Compound	Case	Theory	Remark	Result
amorphous Si3N4 with 4.3 NH2 and 4.3 NH per 100 Å² of surface	reaction [C2H2N3]* + MoCl5 → Cl* + [C2H2N3]MoCl4 at a full inhibitor layer of 1,2,4-triazole (bound by triazole + NH2* → C2H2N3* + NH3; 3.4 per nm²), A = 1.16 nm² per cell	r2SCAN+rVV10	not checked against measurements; from a constrained structure, not a true saddle; its edge-sharing tetrahedra may be unusually reactive; one patch of a glass that a learned potential made; the slab has a lower form	TS energy relative to separated reactants 0.95 eV; activation barrier from the adsorbed state 2.47 eV
amorphous HfO2 with 6.7 OH per nm²	reaction O-H* + Hf(MeCp)2Me(OMe) → O-Hf(MeCp)2Me* + MeOH (Hf(MeCp)2Me(OMe) = methoxo(methyl)bis(methylcyclopentadienyl)hafnium) at a full inhibitor layer of acetylacetone (enol) (bound by Hacac + OH* → C5H7O2* + H2O; 3.3 per nm²), 1.19 nm² cell	HSE06-D3(BJ)//r2SCAN+rVV10	not checked against measurements; a higher saddle may lie on the way; a lower path may exist; a spectator ligand has slipped on or left its metal; a surface atom is drawn up, over an unknown barrier; an unconfirmed saddle; one patch of a glass that a learned potential made	TS energy relative to separated reactants 2.49 eV; activation barrier from the adsorbed state 3.30 eV; shift of the transition-state energy by the inhibitor, inhibited less uninhibited surface, each at its best site 3.34 eV
bare ruthenium(0001)	reaction [C4H9S]* + HfCp2Cl2 → Cl* + [C4H9S]Hf(C5H5)2Cl (HfCp2Cl2 = dichlorobis(cyclopentadienyl)hafnium) at a full inhibitor layer of butanethiol (bound by BuSH → C4H9S* + ½ H2; 5.7 per nm²), less one molecule per cell,, A = 1.57 nm² per cell	r2SCAN+rVV10	not checked against measurements; a higher saddle may lie on the way; from a constrained structure, not a true saddle	TS energy relative to separated reactants 2.59 eV; activation barrier from the adsorbed state 3.19 eV
bare tungsten(110)	reaction MoCl5 → MoCl4* + Cl* at a full inhibitor layer of 1-hexene (bound by BuCHCH2 → C6H11* + ½ H2; 3.4 per nm²), less one molecule per cell,, A = 1.48 nm² per cell	r2SCAN+rVV10	not checked against measurements; an unconfirmed saddle; the inhibitors move aside, over an unknown barrier	TS energy relative to separated reactants -2.63 eV; activation barrier from the adsorbed state 0.09 eV; shift of the transition-state energy by the inhibitor, inhibited less uninhibited surface, each at its best site 4.13 eV